Simulation summary

At the r2SCAN level, La2SnO (space group P4/nmm) shows a volume of 27 Å³/atom.
At the r2SCAN+rVV10 level, Ca4CoHf5Ti5TaO28 (space group P1) shows a shear modulus of 97 GPa and a Young's modulus of 247 GPa.
According to Boltzmann equation in PET-MAD, on a structure that the potential relaxed and DFT didn't, ZnGaSbTe (space group R3m) (temperature: 300) has a mean lattice thermal conductivity at 300 K by the Boltzmann equation in a learned potential of 18.38 W/(m K), a lattice thermal conductivity in its best direction at 300 K by the Boltzmann equation in a learned potential of 18.59 W/(m K), a lattice thermal conductivity in its worst direction at 300 K by the Boltzmann equation in a learned potential of 18.28 W/(m K), a ratio of the best direction's lattice thermal conductivity to the worst's at 300 K by the Boltzmann equation in a learned potential of 1.02, a mean lattice thermal conductivity with one isotope of each element at 300 K by the Boltzmann equation in a learned potential of 18.91 W/(m K) and a mean width of the phonons, as a share of their frequency, at 300 K by the Boltzmann equation in a learned potential of 0.68 %.
At the PBEsol level, LuIrPt2Si (space group P4mm) shows a shear modulus of 68 GPa and a Young's modulus of 179 GPa.
At the TASK level, Na2InIrS4 (space group P2/c) shows a theoretical excess of the least direct gap over the band gap in TASK of 0.00 eV.
At the r2SCAN level, TiZn4 (space group R-3m) shows a density of 7.00 g/cm³, an energy above competing phases of 116 meV/atom, a cohesive energy of 2.18 eV/atom and a states at Fermi level of 0.46 per eV per atom.
According to HSE06, Mo2SiO8 (space group C2) has a theoretical band gap of 2.8 eV.
According to r2SCAN, SrPb2Sn2 (space group Cmcm) has a net magnetic moment of 0.0 μB/atom.
At the r2SCAN level, K8NbMo7O24 (space group Pm-3m) shows a net magnetic moment of 0.0 μB/atom.
At the r2SCAN level, Ag4Zn (space group P213) shows a volume of 17 Å³/atom.
At the r2SCAN level, Y4ZrRuRhN (space group C2) (spin-orbit: if heavy) shows a phonon-limited resistivity at 300 K along the best direction in r2SCAN, with any correction for spin-orbit coupling of 142.72 μΩ cm, a ratio of the highest to the lowest resistivity by direction in r2SCAN, with any correction for spin-orbit coupling of 2.11, a phonon-limited resistivity at 77 K by Ziman's formula in r2SCAN, with any correction for spin-orbit coupling of 31.81 μΩ cm, a rise of the phonon-limited resistivity with temperature at 300 K in r2SCAN, with any correction for spin-orbit coupling of 0.357 % per K, a Drude lifetime of the electrons at 300 K in r2SCAN, with any correction for spin-orbit coupling of 8.2 fs and a plasma energy in r2SCAN, with any correction for spin-orbit coupling of 1.82 eV.
According to ensemble Monte Carlo (on r2SCAN's valleys corrected by HSE06), BeAl2SiAs4 (space group I-42m) (bands: hse06, direction: fastest, kelvin: 300, field: 100, length: 50) has a maximum drift velocity of electrons of 0.98 10⁷ cm/s, a field at which electrons reach 90% of their maximum velocity of 48 kV/cm, a fall of the electrons' velocity between the field of its maximum and twice that field of 7 %, a drift velocity of electrons at 100 kV/cm of 0.97 10⁷ cm/s, a mean energy of electrons at 100 kV/cm of 0.174 eV and a mean velocity of electrons over their first 50 nm at 100 kV/cm of 1.08 10⁷ cm/s.
At the r2SCAN level, delafossite CuAlO2 (space group R-3m) (temperature: 300) shows a lattice thermal conductivity along c at 300 K by the Boltzmann equation in r2SCAN of 72.04 W/(m K). As measured, CuAlO2 (R-3m) has a thermal conductivity of 3.5 W/(m K) (delafossite, 298 K).
According to first-order quasi-harmonic phonons in HSE06 (with r2SCAN's k-mesh correction), GaSiPN4 (space group R-3) has a size of the thermal expansion along the axis that changes most at 300 K by HSE06 of 2 10⁻⁶/K.
At the HSE06 level, NaGaSb4 (space group Pnma) shows a theoretical band gap of 0.5 eV.
At the HSE06 level, PbLa2Ti4O12 (space group I4/mmm) shows a net magnetic moment of 0.0 μB/atom.